transition-state theory on rev-vdW-DF2//r2SCAN+rVV10 gives bis(ethylcyclopentadienyl)ruthenium adsorbed on a full inhibitor layer of butylphosphonic acid (bound by BuPO3H2 → PC4H10O3* + ½ H2; 5.7 per nm²), less one molecule per cell, on clean Ru(0001) (surface cell area 1.57 nm², p = 10 Pa) (remark: not checked against measurements; the reference layer relaxed to a lower form; with estimated vibrations) a base-10 logarithm of the equilibrium fractional coverage of the intact adsorbate at 250 °C, without reactions of -8.7. transition-state theory on r2SCAN+rVV10 gives H2 adsorbed on amorphous SiO2 with 4.1 OH per nm², carrying the product of O-H* + MoCp2H2 → O-MoH(C5H5)2* + H2 (surface cell area 1.45 nm², p = 10 Pa) (remark: not checked against measurements; one patch of a glass that a learned potential made; the precursor's own reaction is doubtful; the slab has a lower form) a base-10 logarithm of the equilibrium fractional coverage of the intact adsorbate at 250 °C, without reactions of -7.5. transition-state theory on HSE06-D3(BJ)//r2SCAN+rVV10 gives isopropanol adsorbed on OH-terminated amorphous Al2O3 (7.2 OH nm⁻²) (surface cell area 1.11 nm², p = 10 Pa) (remark: not checked against measurements; one patch of a glass that a learned potential made; the slab has a lower form) a base-10 logarithm of the equilibrium fractional coverage of the intact adsorbate at 250 °C, without reactions of -2.5. transition-state theory on r2SCAN+rVV10 gives diethylzinc adsorbed on a full inhibitor layer of aniline (bound by aniline → C6H6N* + ½ H2; 2.6 per nm²), less one molecule per cell, on bare Mo(110) (1.54 nm² cell, gas at 10 Pa) (remark: not checked against measurements; with estimated vibrations) a base-10 logarithm of the equilibrium fractional coverage of the intact adsorbate at 250 °C, without reactions of 0.0. transition-state theory on r2SCAN+rVV10 gives iodoethane adsorbed on OH-terminated amorphous HfO2 (6.7 OH nm⁻²) (surface cell area 1.19 nm², p = 10 Pa) (remark: not checked against measurements; one patch of a glass that a learned potential made) a base-10 logarithm of the equilibrium fractional coverage of the intact adsorbate at 250 °C, without reactions of -5.0. transition-state theory on rev-vdW-DF2//r2SCAN+rVV10 predicts that H2O adsorbed on a full inhibitor layer of 2,2,6,6-tetramethyl-3,5-heptanedione (enol) (bound by Hthd → C11H19O2* + ½ H2; 1.3 per nm²) on clean W(110) (surface cell area 1.48 nm², p = 10 Pa) (remark: r2SCAN+rVV10 missed its lab check on layers' densities and losses) has a base-10 logarithm of the equilibrium fractional coverage of the intact adsorbate at 250 °C, without reactions of -6.5. transition-state theory on r2SCAN+rVV10 predicts that MoCl5 adsorbed on a full inhibitor layer of trichloro(propyl)silane (bound by Si(nPr)Cl3 + H* → SiC3H7Cl2* + HCl; 2.6 per nm²) on amorphous Si3N4 with 4.3 NH2 and 4.3 NH per nm² (1.16 nm² cell, gas at 10 Pa) (remark: not checked against measurements; one patch of a glass that a learned potential made; the slab has a lower form; with estimated vibrations) has a base-10 logarithm of the equilibrium fractional coverage of the intact adsorbate at 400 °C, without reactions of -7.9. transition-state theory on r2SCAN+rVV10 gives HfCl4 adsorbed on a full inhibitor layer of pyrrole (bound by pyrrole → C4H4N* + ½ H2; 4.0 per nm²) on bare Cu(111) (1.48 nm² cell, gas at 10 Pa) (remark: not checked against measurements; the inhibitors move aside, over an unknown barrier; with estimated vibrations) a base-10 logarithm of the equilibrium fractional coverage of the intact adsorbate at 250 °C, without reactions of -1.7. transition-state theory on rev-vdW-DF2//r2SCAN+rVV10 predicts that bis(cyclopentadienyl)ruthenium adsorbed on a full inhibitor layer of pyridine (bound by pyridine → C5H4N* + ½ H2; 4.5 per nm²) on bare TiN(100) surface (surface cell area 1.78 nm², p = 10 Pa) (remark: not checked against measurements; with estimated vibrations) has a base-10 logarithm of the equilibrium fractional coverage of the intact adsorbate at 250 °C, without reactions of -8.0.